Computed values

Formula, Symmetry, Functional, Result
Cs2ZrBr2F4, "I4/mmm, No. 139", r2SCAN+rVV10, conduction-band density-of-states effective mass 25 m_e; conduction band effective density of states Nc at 300 K 3.2e+21 cm^-3; energy separation to the next conduction band 0.00 eV; mh 1.1 m_e; hole DOS mass mdh 4.8 m_e; effective density of states for holes at T = 300 K 2.7e+20 cm^-3
Li6ZnBr8, "Fm-3m, No. 225", r2SCAN, conduction-band density-of-states effective mass 0.44 m_e; conduction band effective density of states Nc at 300 K 7.2e+18 cm^-3; energy separation to the next conduction band 2.13 eV; mh 3.3 m_e; hole DOS mass mdh 11 m_e; effective density of states for holes at T = 300 K 9.6e+20 cm^-3
Ca2CmNbO6, "Pc, No. 7", r2SCAN, conduction-band density-of-states effective mass 2.7 m_e; conduction band effective density of states Nc at 300 K 1.1e+20 cm^-3; CB1–CB2 separation within the CBM spin channel 0.00 eV; mh 24 m_e; hole DOS mass mdh 14 m_e; effective density of states for holes at T = 300 K 1.3e+21 cm^-3
SrCuScTeS2, Cmcm, r2SCAN, conduction-band density-of-states effective mass 1.3 m_e; conduction band effective density of states Nc at 300 K 3.8e+19 cm^-3; energy separation to the next conduction band 0.15 eV; mh 0.46 m_e; hole DOS mass mdh 1.5 m_e; effective density of states for holes at T = 300 K 4.6e+19 cm^-3
VSbO4, Pnna, r2SCAN, conduction-band density-of-states effective mass 6.1 m_e; conduction band effective density of states Nc at 300 K 3.7e+20 cm^-3; energy separation to the next conduction band 0.00 eV; mh 1.9 m_e; hole DOS mass mdh 3.2 m_e; effective density of states for holes at T = 300 K 1.4e+20 cm^-3
Ca2Ag3Cl8, C2/m, r2SCAN+rVV10, conduction-band density-of-states effective mass 11 m_e; conduction band effective density of states Nc at 300 K 8.6e+20 cm^-3; CB1–CB2 separation within the CBM spin channel 3.62 eV; mh 11 m_e; hole DOS mass mdh 15 m_e; effective density of states for holes at T = 300 K 1.4e+21 cm^-3
Rb3Cd2PdF9, "P-3m1, No. 164", r2SCAN, conduction-band density-of-states effective mass 7.1 m_e; conduction band effective density of states Nc at 300 K 4.7e+20 cm^-3; CB1–CB2 separation within the CBM spin channel 0.09 eV; mh 1.7 m_e; hole DOS mass mdh 3.1 m_e; effective density of states for holes at T = 300 K 1.4e+20 cm^-3
C38H18O12S2, "P-1, No. 2", r2SCAN+rVV10, conduction-band density-of-states effective mass 4.9 m_e; conduction band effective density of states Nc at 300 K 2.7e+20 cm^-3; energy separation to the next conduction band 0.09 eV; mh 15 m_e; hole DOS mass mdh 11 m_e; effective density of states for holes at T = 300 K 8.7e+20 cm^-3
NaCaLaF6, P3, r2SCAN, conduction-band density-of-states effective mass 30 m_e; conduction band effective density of states Nc at 300 K 4.2e+21 cm^-3; energy separation to the next conduction band 0.13 eV; mh 8.3 m_e; hole DOS mass mdh 28 m_e; effective density of states for holes at T = 300 K 3.8e+21 cm^-3
Cs2TeO3, P321, r2SCAN+rVV10, conduction-band density-of-states effective mass 2.6 m_e; conduction band effective density of states Nc at 300 K 1.1e+20 cm^-3; energy separation to the next conduction band 0.64 eV; mh 3.8 m_e; hole DOS mass mdh 6.9 m_e; effective density of states for holes at T = 300 K 4.6e+20 cm^-3
ThTiO4, "I4_1/amd, No. 141", r2SCAN, conduction-band density-of-states effective mass 2.0 m_e; conduction band effective density of states Nc at 300 K 6.9e+19 cm^-3; energy separation to the next conduction band 0.21 eV; mh 1.2 m_e; hole DOS mass mdh 5.0 m_e; effective density of states for holes at T = 300 K 2.8e+20 cm^-3
HfF4, I41/amd, r2SCAN, conduction-band density-of-states effective mass 15 m_e; conduction band effective density of states Nc at 300 K 1.5e+21 cm^-3; energy separation to the next conduction band 0.22 eV; mh 3.1 m_e; hole DOS mass mdh 4.2 m_e; effective density of states for holes at T = 300 K 2.2e+20 cm^-3
LiAgCl2, "I-42d, No. 122", r2SCAN, conduction-band density-of-states effective mass 0.46 m_e; conduction band effective density of states Nc at 300 K 7.8e+18 cm^-3; energy separation to the next conduction band 2.43 eV; mh 4.5 m_e; hole DOS mass mdh 5.2 m_e; effective density of states for holes at T = 300 K 3e+20 cm^-3
CsPb2GaF8, "P-1, No. 2", r2SCAN, conduction-band density-of-states effective mass 0.76 m_e; conduction band effective density of states Nc at 300 K 1.7e+19 cm^-3; energy separation to the next conduction band 1.02 eV; mh 4.4 m_e; hole DOS mass mdh 7.3 m_e; effective density of states for holes at T = 300 K 4.9e+20 cm^-3
Ag2PdF4, "I4/mmm, No. 139", r2SCAN, conduction-band density-of-states effective mass 0.83 m_e; conduction band effective density of states Nc at 300 K 1.9e+19 cm^-3; energy separation to the next conduction band 0.38 eV; mh 3.5 m_e; hole DOS mass mdh 6.1 m_e; effective density of states for holes at T = 300 K 3.8e+20 cm^-3
C21H15NS2, "P-1, No. 2", r2SCAN+rVV10, conduction-band density-of-states effective mass 6.4 m_e; conduction band effective density of states Nc at 300 K 4.1e+20 cm^-3; energy separation to the next conduction band 0.07 eV; mh 3.1 m_e; hole DOS mass mdh 3.1 m_e; effective density of states for holes at T = 300 K 1.4e+20 cm^-3
RbAgH2Br4, "I222, No. 23", r2SCAN+rVV10, conduction-band density-of-states effective mass 0.38 m_e; conduction band effective density of states Nc at 300 K 5.8e+18 cm^-3; energy separation to the next conduction band 2.29 eV; mh 3.4 m_e; hole DOS mass mdh 4.9 m_e; effective density of states for holes at T = 300 K 2.7e+20 cm^-3
CoN2F2, "P-3m1, No. 164", r2SCAN+rVV10, conduction-band density-of-states effective mass 21 m_e; conduction band effective density of states Nc at 300 K 2.4e+21 cm^-3; CB1–CB2 separation within the CBM spin channel 0.00 eV; mh 30 m_e; hole DOS mass mdh 20 m_e; effective density of states for holes at T = 300 K 2.3e+21 cm^-3
CsLiIn2Cl8, "R-3, No. 148", r2SCAN+rVV10, conduction-band density-of-states effective mass 0.61 m_e; conduction band effective density of states Nc at 300 K 1.2e+19 cm^-3; energy separation to the next conduction band 0.52 eV; mh 6.6 m_e; hole DOS mass mdh 13 m_e; effective density of states for holes at T = 300 K 1.2e+21 cm^-3
TlV5S8, "Cm, No. 8", r2SCAN, conduction-band density-of-states effective mass 4.9 m_e; conduction band effective density of states Nc at 300 K 2.7e+20 cm^-3; CB1–CB2 separation within the CBM spin channel 0.03 eV; absolute energy difference between the majority- and minority-spin conduction band edges 0.14 eV; mh 1.5 m_e; hole DOS mass mdh 1.3 m_e
sphene (calcium titanosilicate), "C2/c, No. 15", r2SCAN, conduction-band density-of-states effective mass 3.1 m_e; conduction band effective density of states Nc at 300 K 1.4e+20 cm^-3; energy separation to the next conduction band 0.05 eV; mh 3.3 m_e; hole DOS mass mdh 6.5 m_e; effective density of states for holes at T = 300 K 4.1e+20 cm^-3
YAgSnSe3, Cmcm, r2SCAN, conduction-band density-of-states effective mass 1.1 m_e; conduction band effective density of states Nc at 300 K 2.9e+19 cm^-3; energy separation to the next conduction band 0.52 eV; mh 0.96 m_e; hole DOS mass mdh 1.3 m_e; effective density of states for holes at T = 300 K 3.9e+19 cm^-3
NbTe3O9, "Cc, No. 9", r2SCAN, conduction-band density-of-states effective mass 1.8 m_e; conduction band effective density of states Nc at 300 K 6e+19 cm^-3; CB1–CB2 separation within the CBM spin channel 2.09 eV; mh 3.0 m_e; hole DOS mass mdh 2.7 m_e; effective density of states for holes at T = 300 K 1.1e+20 cm^-3
Tl2Pb3Br8, "C2/m, No. 12", r2SCAN+rVV10, conduction-band density-of-states effective mass 0.61 m_e; conduction band effective density of states Nc at 300 K 1.2e+19 cm^-3; energy separation to the next conduction band 0.48 eV; mh 1.0 m_e; hole DOS mass mdh 1.4 m_e; effective density of states for holes at T = 300 K 3.9e+19 cm^-3
KBaInF6, "P-31c, No. 163", r2SCAN, conduction-band density-of-states effective mass 0.61 m_e; conduction band effective density of states Nc at 300 K 1.2e+19 cm^-3; energy separation to the next conduction band 1.36 eV; mh 9.7 m_e; hole DOS mass mdh 23 m_e; effective density of states for holes at T = 300 K 2.8e+21 cm^-3
Cs2VIBr5, I4mm, r2SCAN+U+rVV10, conduction-band density-of-states effective mass 1.3 m_e; conduction band effective density of states Nc at 300 K 3.6e+19 cm^-3; CB1–CB2 separation within the CBM spin channel 0.24 eV; absolute energy difference between the majority- and minority-spin conduction band edges 0.99 eV; mh 1.2 m_e; hole DOS mass mdh 1.6 m_e
NaGaBr2, "P4/mmm, No. 123", r2SCAN+rVV10, conduction-band density-of-states effective mass 0.53 m_e; conduction band effective density of states Nc at 300 K 9.8e+18 cm^-3; energy separation to the next conduction band 0.38 eV; mh 0.24 m_e; hole DOS mass mdh 0.37 m_e; effective density of states for holes at T = 300 K 5.7e+18 cm^-3
ZnCrTi(PO4)3, "R3c, No. 161", r2SCAN+U, conduction-band density-of-states effective mass 16 m_e; conduction band effective density of states Nc at 300 K 1.7e+21 cm^-3; CB1–CB2 separation within the CBM spin channel 0.00 eV; absolute energy difference between the majority- and minority-spin conduction band edges 0.01 eV; mh 7.7 m_e; hole DOS mass mdh 7.3 m_e
Ca3CoRhO6, C2/c, r2SCAN+U, conduction-band density-of-states effective mass 5.9 m_e; conduction band effective density of states Nc at 300 K 3.6e+20 cm^-3; CB1–CB2 separation within the CBM spin channel 0.01 eV; mh 5.9 m_e; hole DOS mass mdh 5.7 m_e; effective density of states for holes at T = 300 K 3.4e+20 cm^-3
CsLuW2O8, P2/c, r2SCAN, conduction-band density-of-states effective mass 5.2 m_e; conduction band effective density of states Nc at 300 K 3e+20 cm^-3; energy separation to the next conduction band 0.16 eV; mh 11 m_e; hole DOS mass mdh 11 m_e; effective density of states for holes at T = 300 K 9.1e+20 cm^-3
SrNiF4, "Cmc2_1, No. 36", r2SCAN+U, conduction-band density-of-states effective mass 15 m_e; conduction band effective density of states Nc at 300 K 1.4e+21 cm^-3; CB1–CB2 separation within the CBM spin channel 0.00 eV; mh 16 m_e; hole DOS mass mdh 16 m_e; effective density of states for holes at T = 300 K 1.6e+21 cm^-3
Ag2ZnF6, "P2_1/c, No. 14", r2SCAN, conduction-band density-of-states effective mass 15 m_e; conduction band effective density of states Nc at 300 K 1.4e+21 cm^-3; CB1–CB2 separation within the CBM spin channel 0.00 eV; mh 19 m_e; hole DOS mass mdh 19 m_e; effective density of states for holes at T = 300 K 2e+21 cm^-3